Computed values

formula; system; functional; sum of Se atomic spin populations [electrons]; sum of Si atomic spin populations [electrons]
diamond cubic Si; Se(Si)-Va(Si) associate, +1 charge state, S = 1/2, symmetry close to Cs; PBEsol on HSE06 geometries; 0.01; 0.99